Within DFT (r2SCAN), Sn-119 Mossbauer data on Y₃Ag₂Sn₄ [C2/m, No. 12] is found to have a mean isomer shift against CaSnO3 or SnO2 of 1.87 mm/s.